Task: estimate the Meep, on r²SCAN+rVV10 result for Ta2W3Ge2Si8 (I4/mmm).
Answer: ER of the wire-grid polarizer (WGP) at 365 nm 58.5 dB and TM transmittance of the wire-grid polarizer at 365 nm 58 %